Mg2OTe in P4/nmm
functional: hybrid DFT (HSE06)
theoretical Eg^dir: 3.23 eV
theoretical band gap including spin-orbit coupling: 2.49 eV

Rb4Sc14Se14S7 in C2/m
functional: DFT (r2SCAN)
volume per atom: 25.5 Å³ per atom

La2TiVO6 in P21/c
functional: DFT (r2SCAN)
theoretical Eg^dir: 0.69 eV

double perovskite La2CoFeO6 in R-3
functional: r²SCAN+U
volume per atom: 11.6 Å³ per atom

Nb6I13F in Aea2
functional: r²SCAN+rVV10
bulk modulus K: 16 GPa

KB5C in P4mm
functional: G0W0@r²SCAN
theoretical Eg^G₀W₀: 2.06 eV

(112) kesterite-type copper zinc tin sulfide surface
functional: DFT (r2SCAN)
remark: may be polar
γ_surf: 0.53 J/m²

Ba2Sr2Cu2MgScO5TeSeF in Pmma
functional: HSE06+D3
heat of formation: -2.59 eV per atom